C12H7N2O7Pr (Cc, #9) | r²SCAN+rVV10 | C11 80.2 GPa | C12 32.1 GPa | C13 26.9 GPa | C22 80.6 GPa | C23 26.9 GPa | C33 32.3 GPa
MgSnP2O7 (P-1, #2) | r2SCAN meta-GGA | C11 141 GPa | C12 15.5 GPa | C13 22.7 GPa | C22 106 GPa | C23 38.4 GPa | C33 177 GPa
AsTeSe2 (P1) | r²SCAN+rVV10 | C24 -2.4 GPa | C25 0.5 GPa | C26 4.5 GPa | C34 1.1 GPa | C35 -2.5 GPa | C36 2.0 GPa
C6H15NO4 (P-3, #147) | r²SCAN+rVV10 | C15 1.2 GPa
La7Ni5In6Ge3 (P-6, #174) | r2SCAN meta-GGA | C11 113 GPa | C12 47.9 GPa | C13 58.9 GPa | C33 109 GPa | C44 42.6 GPa
IrPdZn4 (C2/m, #12) | r2SCAN meta-GGA | C44 70.4 GPa | C55 49.9 GPa | C66 38.8 GPa | C15 -10.1 GPa | C25 -12.0 GPa | C35 32.7 GPa
LiYGa4 (P-6m2, #187) | r2SCAN meta-GGA | C11 156 GPa | C12 38.0 GPa | C13 28.9 GPa | C33 118 GPa | C44 53.3 GPa
MoNi9Zn2 (P4/mmm) | r2SCAN meta-GGA | C11 297 GPa | C12 169 GPa | C13 171 GPa | C33 285 GPa | C44 138 GPa | C66 135 GPa
GaCr3S6 (P3m1, #156) | r2SCAN meta-GGA | C11 140 GPa | C12 50.2 GPa | C13 42.1 GPa | C33 135 GPa | C44 35.9 GPa | C14 -7.4 GPa
NaFeP2O7-II | r²SCAN+U | C11 164 GPa | C12 44.0 GPa | C13 55.5 GPa | C22 105 GPa | C23 57.0 GPa | C33 162 GPa
Ba2OTe (P4/nmm, #129) | r²SCAN+rVV10 | C11 66.1 GPa | C12 47.9 GPa | C13 15.1 GPa | C33 79.4 GPa | C44 11.4 GPa | C66 39.4 GPa
AgTa2Te4 (Pm, #6) | r²SCAN+rVV10 | C46 -0.6 GPa
Y3CuAu3 (Imm2, #44) | r2SCAN meta-GGA | C44 17.3 GPa | C55 9.0 GPa | C66 29.9 GPa
Ti5NbIn6 (Immm, #71) | r2SCAN meta-GGA | C11 150 GPa | C12 70.4 GPa | C13 87.0 GPa | C22 150 GPa | C23 68.5 GPa | C33 152 GPa
Sr2Sb2O2Te3 (C2/m, #12) | r²SCAN+rVV10 | C44 20.5 GPa | C55 30.1 GPa | C66 11.8 GPa | C15 5.5 GPa | C25 6.1 GPa | C35 7.1 GPa
Ca7Cu17O24 (Pm) | r2SCAN meta-GGA | C44 81.4 GPa | C55 22.1 GPa | C66 26.8 GPa | C15 2.5 GPa | C25 2.2 GPa | C35 5.0 GPa
SrRhSn2 (Cmcm, #63) | r2SCAN meta-GGA | C44 31.1 GPa | C55 19.8 GPa | C66 18.4 GPa
Ba2RuF8 (C2/m, #12) | r2SCAN meta-GGA (remark: elastically unstable) | C46 6.3 GPa
Ti2VNi (P4/mmm, #123) | r2SCAN meta-GGA | C11 182 GPa | C12 123 GPa | C13 112 GPa | C33 215 GPa | C44 64.4 GPa | C66 28.1 GPa
Ti3Ir2PdGaAl2 (Amm2, #38) | r2SCAN meta-GGA | C44 82.0 GPa | C55 99.4 GPa | C66 97.3 GPa
CaSc2S4 (Fd-3m, #227) | r2SCAN meta-GGA | C11 74.9 GPa | C12 65.4 GPa | C44 28.4 GPa
Zr13Co2 (P-1, #2) | r2SCAN meta-GGA | C44 26.3 GPa | C55 31.8 GPa | C66 23.9 GPa | C14 -0.5 GPa | C15 -10.5 GPa | C16 -0.2 GPa
Hf5CN4 (I4/m, #87) | r2SCAN meta-GGA | C11 543 GPa | C12 154 GPa | C13 120 GPa | C33 590 GPa | C44 154 GPa | C66 177 GPa
C4H20MnN4O18V6 (P-1, #2) | r²SCAN+U+rVV10 | C24 -3.0 GPa | C25 -2.6 GPa | C26 3.5 GPa | C34 6.2 GPa | C35 -2.5 GPa | C36 -3.5 GPa